β-Si3N4, oxygen–aluminum complex (O_i–Al_Si), charge 0, spin 1/2, about C1 symmetry, nucleus: O with 1 N at 1.44 Å and 1 Al at 1.99 Å, part of the defect and with the most spin
functional: DD-PBE0 on HSE06 geometries
¹⁷O isotropic hyperfine coupling constant: -42.1 MHz
oxygen-17 anisotropic hyperfine constant b, defined by A∥ = a + 2b: -81.8 MHz
¹⁷O quadrupole coupling constant: 14.5 MHz
spin density integrated over the atom's Voronoi cell: 0.469 electrons

surface reaction Si3H8_ad → SiH3SiH2SiH2_ad + H_ad on Si-terminated MoSi2(112) (tetragonal phase) in the presence of 12.1 coadsorbed O per nm², slab cell with a surface area of 1.24 nm²
functional: optB88-vdW//rev-vdW-DF2
remark: not checked against measurements; the surface itself rearranges; the layer has a lower arrangement that the search missed; may include a further rebuilding of the surface
reaction energy at infinite separation of the adsorbed species: -0.12 eV

amorphous SiO2 (low density), one Xe atom, diffusion bottleneck of a single cell, in an Si8O8 ring, centered 2.7 Å from the closest atom of the guest-free glass, closest contact d(Xe–O) = 3.03 Å
functional: transition-state theory on r²SCAN+rVV10
remark: not checked against measurements; the glass is a bond-switching model; may hold only below about 10^4 Pa; uncertain by an order of magnitude or more; a real film may be far more permeable
log₁₀[P/(mol m⁻¹ s⁻¹ Pa⁻¹)] (that cell, dilute gas, 25 °C): -21.3

gaseous Bi(NH2)3, name: triamidobismuth
functional: ωB97M-V//ωB97X-D3(BJ)
remark: not checked against measurements
first vertical ionization energy: 8.51 eV
first adiabatic ionization energy: 8.14 eV

free-standing (110) slab of monoclinic (P21/c) HfO2 with 8 cation layers, bare slab, in-plane cell relaxed, areas from the unrelaxed cell
functional: one-shot HSE06 on r²SCAN+rVV10 orbitals and geometries
remark: not checked against measurements; the k-mesh can miss a band edge
two-surface average ionization energy (IE): 6.92 eV
χ (mean of both faces): 1.49 eV
computed band gap (counting any surface states): 5.43 eV

bare Ru(0001) surface, reaction [C2H5O]* + RuCp2 → C5H5* + [C2H5O]Ru(C5H5) (RuCp2 = bis(cyclopentadienyl)ruthenium) at a full inhibitor layer of ethanol (bound by EtOH → C2H5O* + ½ H2; 5.7 per nm²), less one molecule per cell,, in-plane cell area 1.57 nm²
functional: optB88-vdW//r²SCAN+rVV10
remark: not checked against measurements; a lower path may exist; an inhibitor lifts off the surface, over an unknown barrier; from a constrained structure, not a true saddle
transition-state energy referenced to the reactants at infinite separation: 1.32 eV
activation barrier relative to the adsorbed state: 2.08 eV

bare Pt(111) surface, one impact of a neutral 6.8 eV Xe atom, impact at 30° to the surface normal on a slab at 0 K, incoming line at perpendicular distances of 0.92 and 1.86 Å from two uppermost Pt atoms, depth positive below the highest host atom and negative above
functional: r²SCAN molecular dynamics
remark: one trajectory, not a mean
total kinetic energy of the slab atoms after 347.8 fs: 2.07 eV

normal Si–Si bond in the vicinity of the Si(001)-SiO2 interface (model no. 3), 1.6 Å into the Si from interface 1, total charge 0, reaction: Si-Si + H2 → Si-H + H-Si
functional: DFT (r2SCAN)
remark: one path at one site in one model; not checked against measurements
backward barrier: 1.61 eV

diamond-cubic Ge, arsenic in an interstitial position, defects of charge -1, ignoring scattering from mobile carriers
functional: HSE06 (partly with r²SCAN force constants) + T-matrix and Boltzmann transport
remark: the same calculation in r2SCAN missed its lab check on dopants that give free carriers; from a small supercell, whose images affect the defect strongly
critical defect density n_c for a 10% loss of lattice thermal conductivity (LTC) at 300 K: 4.8e+18 cm^-3
critical defect density n_c for a 50% loss of lattice thermal conductivity (LTC) at 300 K: 8.9e+19 cm^-3

substitution equilibrium [Hf(OH)6]²⁻ + C2H2O4 ⇄ [Hf(C2O4)(OH)4]²⁻ + 2 H2O in aqueous medium, ligand, in any protonation state: oxalate
functional: LC-ωPBE-D3(BJ)/SMD//B3LYP-D4 with no outer waters
remark: not checked against measurements, and ωB97M-V/SMD's mean absolute error on binding constants is 8.1 log units
log10 equilibrium constant (25 °C): 27.4

tetragonal PbTiO3 (P4mm), interstitial Cu
functional: hybrid DFT (HSE06)
closest copper–oxygen distance, charge state +3: 1.81 Å
closest copper–oxygen distance, charge state +2: 1.91 Å
closest copper–oxygen distance, charge state +1: 2.06 Å

reaction SiC* → C* + Si* on Si-terminated tetragonal WSi2(112)
functional: harmonic transition-state theory on RPBE//rev-vdW-DF2
remark: the surface itself rearranges
log10 of the forward rate constant in s⁻¹ at 200 °C: 1.4
log10 of the forward rate constant in s⁻¹ at 300 °C: 3.4
log10 of the forward rate constant in s⁻¹ at 400 °C: 4.8
log10 of the site-normalized backward rate constant in s⁻¹ at unit coverages, 300 °C: 9.2

ZnInGaO4 (#160), silver on the indium site
functional: DFT (r2SCAN)
Bader charge of the Ag atom in charge state +2: 1.51 e
Bader charge of the Ag atom in charge state +1: 1.37 e
Bader charge of the Ag atom in charge state 0: 1.21 e
Bader charge of the Ag atom in charge state -1: 0.98 e
Bader charge of the Ag atom in charge state -2: 0.60 e

Cl substituting for O in an orthorhombic Hf0.5Zr0.5O2 stack between TiN(111) electrodes with 5.6 nm⁻² excess O, 1.6 Å from the outermost electrode layer at interface 2, site with 3 Ti + 1 Zr nearest neighbours, areal density 6.3×10¹³ cm⁻²
functional: DFT (r2SCAN)
remark: one site in one model; not checked against measurements
formation energy with E_F at the electrode Fermi level, relative to Cl2 and O2 molecules: 4.28 eV

TiO2:Si (rutile, 1 Si_Ti in 8 f.u.), commensurately strained (110) thin film on MoO2, film space group Cm, ideal rutile frame with b ≥ a
functional: DFT-PBEsol
remark: not checked against measurements; for one orientation of the dopants
lattice parameter along the a axis: 4.707 Å
b: 4.707 Å
c: 2.773 Å
formula-unit volume: 30.67 Å^3
largest absolute difference between a cell angle and 90°: 3.1 °

substitutional Co on Al sites at the Σ3 (112)[1-10] STGB in CsCl-structured NiAl, solute coverage 4.98 atoms/nm²
functional: LDA + Landauer transport
remark: the same calculation in r2SCAN missed its lab check on pure metals' clean boundaries; the solute changed the boundary's structure; the functionals differ widely on the added resistance; what a magnetic solute adds depends strongly on the functional; the functionals differ on the solute's moment; may not be converged; its magnetic state is unsure
segregation-induced change in GB specific resistance: 0.457 fΩ m²
area-specific resistance: 0.731 fΩ m²
R̄: 43.4 %
ballistic Landauer conductance per unit area: 0.5946 ×10¹⁵ S/m²

amorphous multicomponent oxide with In, Ga and Zn cations in a mole ratio of 2:3:1, Ga atom (with a share of the trapped electrons; neighbours O at 1.90, 1.93 and 1.98 Å; nearest metal Ga at 2.40 Å; 2.52 Å from the defect) at interstitial H (charge -1; as a hydroxyl; nearest metals Zn at 2.5 Å, Ga at 2.5 Å, Ga at 2.6 Å, Ga at 2.8 Å and Ga at 3.2 Å)
functional: DFT (r2SCAN)
remark: not checked against measurements; a learned potential made the glass; metals trap two of the electrons, and in HSE06 such forms are almost never as stable as charge +1; without the cell's charged background, about 0.2 eV higher per unit of positive charge; with the core hole its sign may differ
Ga 1s binding energy shift without final-state effects, relative to the Ga average in the defect-free film: 0.16 eV
defect-induced initial-state shift in the Ga 1s binding energy of the same atom: 0.07 eV

α-MoO3 (010), clean surface, ligand transfer O* + COF2 → O-COF* + F*, which hands F to a top Mo atom (originally bonded to 6 O), 1.29 nm² slab cell
functional: ωB97M-V//r²SCAN+rVV10
remark: not checked against measurements; the slab may be too thin
E_a from the adsorbed state: 1.86 eV
energy of the TS referenced to the separated reactants: 1.58 eV
barrier height for the reverse reaction: 1.18 eV
overall activation energy, taken as the largest climb from any state to a later one: 1.86 eV

3C-SiC (#216), tantalum on the carbon site, q = +3, off-site relaxation to a geometry resembling Ta_i + neighboring vacancy, w/o free-carrier scattering
functional: HSE06 (partly with r²SCAN force constants) + T-matrix and Boltzmann transport
remark: the same calculation in r2SCAN missed its lab check on dopants that give free carriers; the defect's scattering is probably a little low; may not be converged in the phonon mesh
critical defect density n_c for a 10% loss of lattice thermal conductivity (LTC) at 300 K: 8.1e+17 cm^-3
critical defect density n_c for a 50% loss of lattice thermal conductivity (LTC) at 300 K: 1.5e+19 cm^-3

bare TiN(100) vs. amorphous HfO2 (6.7 OH nm⁻²), initial uptake of tetrakis(dimethylamido)hafnium after the inhibitor (dimethylamino)trimethylsilane (100 Pa; a full layer wherever it stays), P_prec = 10 Pa
functional: transition-state theory on r²SCAN+rVV10 (no better than guessing on published processes)
remark: this method missed its lab check on sticking probabilities; first steps on ideal surfaces, not a film's selectivity; one patch of a glass that a learned potential made; the limits are for a further step that takes 1 s or no time; this approach missed its lab check on selectivity; uptake on HfO2 is rough; uptake on TiN(100) may be too high
lower limit of lg(r_TiN(100)/r_HfO2) at 150 °C: 4.8
lower limit of lg(r_TiN(100)/r_HfO2) at 250 °C: 6.0
upper limit of the common logarithm of the ratio of the uptake rate on the (100) surface of TiN to that on HfO2 at 150 °C: 17.7
upper limit of the common logarithm of the ratio of the uptake rate on the (100) surface of TiN to that on HfO2 at 250 °C: 16.7

W (#229), fluorine in an interstitial position, at the lowest point of the migration energy curve
functional: DFT (r2SCAN)
remark: the same calculation in PBEsol missed its lab check
V_rel: 11.1 Å^3

gas-phase dissociation MeNHNH2 → NH2NHCH2 + H, parent molecule: methylhydrazine
functional: B2GP-PLYP-D3(BJ)//ωB97X-D3(BJ)
remark: not checked against measurements
bond cleavage energy at 0 K: 3.83 eV

gas-phase DEA reaction WSCl + e⁻ → WS + Cl⁻
functional: B2GP-PLYP-D3(BJ)//ωB97X-D3(BJ)
remark: not checked against measurements; a ground state's spin is unsure; spin-contaminated
0 K thermochemical threshold energy: 1.18 eV

isolated system of one neutral molybdenum atom and one neutral rhenium atom, energies in the center-of-mass system, collision at zero impact parameter, lowest state found
functional: scalar-relativistic CCSD(T)
remark: not checked against measurements; lacks spin-orbit coupling, which matters here
r_min at 1 eV: 1.672 Å
r_min at 3 eV: 1.623 Å
r_min at 10 eV: 1.514 Å
r_min at 30 eV: 1.363 Å
r_min at 100 eV: 1.151 Å